Computed values

Crystal, Space group, Method, Result
AgAu4Bi, F-43m, r²SCAN, absorption of a small sphere in water (400 to 700 nm) 18 μm²/μm³; absorption of a small sphere in water (700 to 1350 nm) 6.0 μm²/μm³
Sn2InMg9, "P4/mmm, no. 123", r²SCAN, resistivity times mean free path along worst axis 14.1 ×10⁻¹⁶ Ω m²
antiperovskite InNd3N, "Pm-3m, no. 221", r²SCAN, "electrons per atom (filled shells, Nd 5d) 1.9; band centre from the Fermi level (filled shells, Nd 5d) -1.91 eV; electrons per atom (filled shells, In 5s) 1.2; band centre from the Fermi level (filled shells, In 5s) -5.43 eV; electrons per atom (filled shells, In 5p) 2.4; band centre from the Fermi level (filled shells, In 5p) -1.39 eV"
Sn4Mg4Sr3, "Immm, no. 71", r²SCAN, interband ε2 (3 eV) 18; interband ε2 (5 eV) 4.5
RhPdBi, P4/nmm, r²SCAN, interband ε2 (3 eV) 12; interband ε2 (5 eV) 8.6
NpY2Cs2Se6, "C2/m, no. 12", r²SCAN+rVV10, field gradient Vzz (Cs) -11.4 ×10²¹ V/m²; field gradient's asymmetry (Cs) 0.06; quadrupole coupling size (Cs) 0.945 MHz; highest NQR line (Cs) 0.202 MHz; field gradient Vzz (Y) 1.44 ×10²¹ V/m²; field gradient's asymmetry (Y) 0.15
NpBa2NaO6, "C2/m, no. 12", r²SCAN + spin-orbit coupling, valence spin splitting 0.00 meV; valence spin splitting coefficient α 0.00 eV Å; conduction spin splitting 0.00 meV; conduction spin splitting coefficient α 0.00 eV Å
Pd6MgTe, "P4/mmm, no. 123", r²SCAN, absorption of a small sphere in water (400 to 700 nm) 15 μm²/μm³; absorption of a small sphere in water (700 to 1350 nm) 4.1 μm²/μm³
VMnSe4, "C2/m, no. 12", r²SCAN+rVV10, field gradient Vzz (Mn) 1.61 ×10²¹ V/m²; field gradient's asymmetry (Mn) 0.30; quadrupole coupling size (Mn) 12.9 MHz; highest NQR line (Mn) 3.80 MHz; field gradient Vzz (V) 3.78 ×10²¹ V/m²; field gradient's asymmetry (V) 0.41
Ce3Ba2Se8, "C2/m, no. 12", r²SCAN+rVV10, nearest neighbours (Ce–Se) 2.80 Å; nearest neighbours (Ba–Se) 3.20 Å
TiPt3Cu2, Cmmm, r²SCAN, absorption of a small sphere in water (400 to 700 nm) 9.1 μm²/μm³; absorption of a small sphere in water (700 to 1350 nm) 3.5 μm²/μm³
BaZnBiF, P4/nmm, r²SCAN+rVV10, colour CIELAB (L*) 72; colour CIELAB (a*) -6; colour CIELAB (b*) -5; colour CIELAB (C*) 8